Calculated properties

Task: estimate the HSE06@PBE result for the (110) surface of CaC$_2$-I (space group I4/mmm, #139) (film thickness 13.5 Å).
Answer: ionization potential 5.81 eV

Task: estimate the PET-OMAD-S (machine-learned potential) result for the (001) surface of monoclinic La$_2$SO$_6$ (space group C2/c, #15) (film thickness 12.1 Å).
Answer: surface energy σ 0.50 J/m2

Task: estimate the DFT (PBE) result for monoclinic ordered Hg$_{0.4}$Zn$_{0.6}$Te$_{0.5}$S$_{0.1}$Se$_{0.4}$ (space group Pm, #6).
Answer: ΔH$_f$ -0.37 eV per atom

Q: What does DFT (PBEsol) give for the neutral $\mathrm{V_{O}}$ defect in tetragonal ZrO$_2$ (in the oxygen-rich limit, using a cell of 24 atoms)?
A: The formation enthalpy is 5.94 eV.